Computed values

r2SCAN gives one impact of a neutral 25 eV Ar atom on hydrogen-terminated silicon (111) surface with one H on each topmost atom (incident along the normal, on a line that passes 1.72 Å from H 1.5 Å above the top and 1.72 Å from Si at the top, slab at 0 K) (remark: not checked against measurements; a longer run might end differently; one trajectory, not a mean) a lasting energy change (of the relaxed slab holding the Ar and whatever left it, at rest, over the untouched slab and the free projectile) of 7.00 eV.
PBEsol on r²SCAN geometries gives one impact of a neutral 50 eV Ar atom on α-quartz SiO2(0001) with 9.7 geminal silanol groups/nm², dosed with 5.6 HF/nm² (incident along the normal, aimed at a point 0.1 Å from the highest Si atom, on a line that passes 0.63 Å from O 3.1 Å above the top and 0.63 Å from H 2.6 Å above the top, slab at 0 K) (remark: not checked against measurements; a longer run might end differently; one trajectory, not a mean) a lasting energy change (of the relaxed slab and whatever left it, at rest, over the untouched slab and the free projectile) of 2.18 eV.
RPBE on r²SCAN geometries gives one impact of a neutral 50 eV Ar atom on p(2×1)-O/Mo(110) with O at 0.5 ML in 3-fold hollow sites (incident along the normal, on a line that passes 0.72 Å from O 1.1 Å above the top and 0.97 Å from Mo 0.1 Å below the top, slab at 0 K) (remark: not checked against measurements; one trajectory, not a mean) a lasting energy change (of the relaxed slab and whatever left it, at rest, over the untouched slab and the free projectile) of 0.52 eV.
r2SCAN predicts that one impact of a neutral 25 eV Xe atom on (100) face of Si0.5Ge0.5 with a dimer reconstruction of 2×1 periodicity and one chemisorbed chlorine per dimer atom (incident along the normal, aimed at a point 0.1 Å from the highest Si atom, on a line that passes 0.64 Å from Cl 1.9 Å above the top and 0.10 Å from Si at the top, slab at 0 K) (remark: not checked against measurements; one trajectory, not a mean) has a lasting energy change (of the relaxed slab and whatever left it, at rest, over the untouched slab and the free projectile) of 5.82 eV.
r2SCAN predicts that one impact of a neutral 5 eV O atom on bare TiN(100) (incident along the normal, on a line that passes 1.08 Å from N at the top and 1.12 Å from Ti 0.2 Å below the top, slab at 0 K) (remark: not checked against measurements; one trajectory, not a mean) has a lasting energy change (of the relaxed slab holding the O and whatever left it, at rest, over the untouched slab and the free projectile) of -6.03 eV.
RPBE on r²SCAN geometries predicts that one impact of a neutral 50 eV Ar atom on bare Ru(0001) (incident along the normal, aimed at a point 0.1 Å from the highest Ru atom, on a line that passes 0.10 Å from Ru at the top and 1.48 Å from Ru 2.0 Å below the top, slab at 0 K) (remark: not checked against measurements; one trajectory, not a mean) has a lasting energy change (of the relaxed slab and whatever left it, at rest, over the untouched slab and the free projectile) of 7.41 eV.
r²SCAN+rVV10 on r²SCAN geometries predicts that one impact of a neutral 50 eV Ar atom on single WSe2 sheet (incident along the normal, on a line that passes 1.12 Å from Se at the top and 1.16 Å from W 1.7 Å below the top, slab at 0 K) (remark: not checked against measurements; a longer run might end differently; one trajectory, not a mean) has a lasting energy change (of the relaxed slab and whatever left it, at rest, over the untouched slab and the free projectile) of 15.90 eV.
PBEsol on r²SCAN geometries predicts that one impact of a neutral 25 eV Ar atom on a-Al2O3 with F (reconstructed) (incident along the normal, aimed at a point 0.1 Å from the highest Al atom, on a line that passes 0.84 Å from F 1.3 Å above the top and 0.10 Å from Al at the top, slab at 0 K) (remark: not checked against measurements; one trajectory, not a mean; a learned potential made the glass) has a lasting energy change (of the relaxed slab and whatever left it, at rest, over the untouched slab and the free projectile) of 1.28 eV.
RPBE on r²SCAN geometries gives one impact of a neutral 25 eV F atom on bare monoclinic HfO2(-111) (incident along the normal, on a line that passes 0.80 Å from O 1.2 Å below the top and 1.59 Å from Hf 1.2 Å below the top, slab at 0 K) (remark: not checked against measurements; one trajectory, not a mean) a lasting energy change (of the relaxed slab holding the F and whatever left it, at rest, over the untouched slab and the free projectile) of -1.19 eV.
r2SCAN gives one impact of a neutral 50 eV Ar atom on β-Si3N4 (0001) with surface densities of 6.0 F and 6.0 NH per square nanometre (incident along the normal, aimed at a point 0.1 Å from the highest Si atom, on a line that passes 0.93 Å from F 1.1 Å above the top and 0.10 Å from Si 0.1 Å below the top, slab at 0 K) (remark: not checked against measurements; one trajectory, not a mean) a lasting energy change (of the relaxed slab and whatever left it, at rest, over the untouched slab and the free projectile) of 4.19 eV.